{"compound": "gas-phase reaction C6H5NH2 + Si(OCH3)(OSiH3)3 → CH3OH + Si(OSiH3)3(NHC6H5)", "system": "second reactant: a molecular model of a methoxy group; surface modeled: silica", "method": "r2SCAN-D4//ωB97X-D3(BJ)", "remark": "not checked against measurements", "ΔH_rxn at 298 K [kJ mol⁻¹]": 42.5}
{"compound": "gas-phase reaction WF6 + Si(OH)2(OSiH3)2 → W(OSi(OH)(OSiH3)2)F5 + HF", "system": "second reactant: a molecular model of a geminal silanol; surface modeled: silica", "method": "PW6B95-D3(BJ)//ωB97X-D3(BJ)", "remark": "not checked against measurements", "ΔH_rxn at 298 K [kJ mol⁻¹]": -22.9}
{"compound": "gas-phase formation of ZnClI and HCl from ZnCl2 and HI by protonolysis", "method": "CCSD(T)//ωB97X-D3(BJ)", "ΔH_rxn at 298 K [kJ mol⁻¹]": -22.8}
{"compound": "gas-phase reaction iPr-dad → CH3CH(CH3)NCHCHN + CH3CHCH3", "system": "iPr-dad: 1,4-diisopropyl-1,4-diazabutadiene", "method": "PBE0-D3(BJ)", "remark": "not checked against measurements", "enthalpy of reaction at 298 K [kJ mol⁻¹]": 308.2, "reaction entropy change, ΔS_r, at 298 K and 1 bar [J/(mol K)]": 215}